First-principles data

With r2SCAN meta-GGA, we obtain for diffusion of the pair of substitutional Ti and a vacancy on Al sites along the Σ3 (111)[1-10] symmetric tilt grain boundary in CsCl-type IrAl (remark: not checked against measurements) a segregation energy from the same defect in bulk IrAl (negative if bound) of 0.87 eV.